First-principles data

formula  space group  case  functional  remark  result
orthorhombic InGa3Al2N6  C222, No. 21  -3% (001) biaxial strain, out-of-plane dimension fixed  DFT (r2SCAN)  -  lowest zone-centre optic mode frequency (negative when imaginary) 151.1 cm^-1; ε_∞ (isotropic average) 5.095; directionally averaged long-wavelength refractive index 2.257
hexagonal Mn5Pt  P-62m, No. 189  -  SevenNet-l3i5 (machine-learned potential)  without LO-TO splitting  maximum zone-center phonon frequency (no LO-TO splitting) 269 cm^-1